DFT results

Calculations on a (10-10) film of Sc2In (about 9 Å thick, with Hf for the outermost Sc) with revPBE yield an electronic density of states near the Fermi level (within about 0.2 eV) of 1.195 states/eV per atom.
With PBE, we obtain for SnTiSr2O6 (1 0 0) in I4/m (film 11.3 angstroms in thickness) an ionization potential (IP) of 6.20 eV.
Calculations on neutral V_Ge (next to 1 C) in Ge3C in P6_3mc (32-atom supercell) with revTPSS (remark: doubtful) yield an electronic density of states near the Fermi level (within about 0.4 eV) of 0.202 states/eV per atom.
Calculations on neutral V_Ga in ordered CuGa0.5Al0.5Se2 in I-4 (40-atom supercell, referenced to the pure elements) with LDA (remark: doubtful: it includes the strain energy of another functional's geometry) yield an E_f of 2.76 eV.